First-principles data

Q: What does hybrid DFT (HSE06) give for ordered Cd0.5Zn0.5S0.75Te0.25 in P3m1 (remark: doubtful)?
A: The theoretical largest spacing between adjacent energy levels near the Fermi level is 0.439 eV.

Q: What does PET-OMat-S (machine-learned potential) give for Pb2AuCa in P4/nmm (remark: doubtful: it relaxed to a cell whose proportions differ from the given one's by over 8%)?
A: The atomic volume is 27.3 Å³/atom.